With r2SCAN meta-GGA, we obtain for Ti on Ga's site at the inversion domain boundary of the type IDB* on (10-10) in GaN (P63mc) (charge +1) a net atomic charge of Ti from Bader analysis, site nearest the fault plane of 2.05 e, a shortest interatomic distance from Ti at the site adjacent to the fault plane (closest site) of 1.916 Å, a titanium Bader net charge away from the fault (bulk-like site) of 2.05 e and a shortest interatomic distance to Ti at a site far from the fault of 1.927 Å.
Calculations on a surface Ti atom (bonded to H and 8 Si, and to C and Zn of the adsorbate; 0.1 Å above the adsorbate-free surface's top heavy atom; one of 2 alike) beside intact adsorbed ZnEt2 on bare C54-TiSi2(001) (coverage 0.64 per nm²) with r2SCAN on r2SCAN+rVV10 geometries (remark: the thin slab distorts; the surface is metastable, as it has a lower form) yield a ground-state q_Bader(Ti) of 1.32 e and a Bader charge of Ti with the core hole (hole charge included) of 0.92 e.
With r2SCAN on r2SCAN+rVV10 geometries, we obtain for a surface Ti atom (bonded to 6 O; 1.9 Å below the surface's top heavy atom; one of 8 alike) of bare tetragonal SrTiO3(001), SrO-ended (remark: the real surface's full reconstruction is left out) a ground-state q_Bader(Ti) of 2.28 e and a Bader charge of Ti with the core hole (hole charge included) of 2.06 e.
With r2SCAN meta-GGA, we obtain for Ti on the Mo site in molybdenum disilicide (I4/mmm) a Ti Bader charge of 1.17 e, a Ti magnetic moment of 0.0 Bohr magnetons, an Ω_rel of 1.1 Å3, a nearest Ti–Si separation of 2.59 Å and a nearest Ti–Mo separation of 3.21 Å.
With r2SCAN on r2SCAN+rVV10 geometries, we obtain for a surface Ti atom (bonded to 5 N, and to F of the adsorbate; level with the adsorbate-free surface's top heavy atom; one of 4 alike) beside the adsorbed product of the step MoF6 → MoF5* + F* on bare TiN(100) (coverage 0.86 per nm²) (remark: the program warned about the relaxation's electronic state; may be in another magnetic state; the product may have lower forms; may include a change of magnetic state) a Bader charge of Ti with the core hole (hole charge included) of 1.51 e and a μ_spin(Ti) with the core hole of -1.95 Bohr magnetons.
With r2SCAN on r2SCAN+rVV10 geometries, we obtain for a surface Ti atom (bonded to 5 O, and to Cl of the adsorbate; 0.7 Å below the adsorbate-free surface's top heavy atom; one of 3 alike) beside the adsorbed product of the step MoO2Cl* → MoO2* + Cl* (earlier: MoO2Cl2 dissociates at its bond to Cl) on clean anatase TiO2(101) (coverage 0.86 × 10¹⁴ cm⁻²) (remark: the product may have lower forms) a ground-state q_Bader(Ti) of 2.30 e, a Bader charge of Ti with the core hole (hole charge included) of 2.07 e and a range of initial-state Ti 2p3/2 core-level shifts among like atoms (max − min) of 0.08 eV.
Calculations on a Ti atom (in ClTi; bonded to Cl, and to 3 Ru of the surface) of the adsorbed product of the step TiCl2* → TiCl* + Cl* (earlier: TiCl4 dissociates at its bond to Cl, then the fragment gives Cl to the face) on clean Ru(0001) surface (coverage 0.99 × 10¹⁴ cm⁻²) with r2SCAN on r2SCAN+rVV10 geometries (remark: the product may have lower forms) yield a ground-state q_Bader(Ti) of 1.44 e, a Bader charge of Ti with the core hole (hole charge included) of 1.08 e and a core-hole-induced increase in the adsorbate's Bader electron count (overestimates CT) of 1.28.
Calculations on a Ti atom (bonded to 4 F, and to 2 O of the surface) of intact adsorbed TiF4 on (101) surface of α-cristobalite SiO2 with a single-silanol density of 4.9 nm⁻² (coverage 0.61 × 10¹⁴ cm⁻²) with r2SCAN on r2SCAN+rVV10 geometries (remark: less sure, as electrons probably drifted into a level that the hole pulls down) yield a Bader charge of Ti with the core hole (hole charge included) of 2.29 e and a core-hole-induced increase in the adsorbate's Bader electron count (overestimates CT) of 0.37.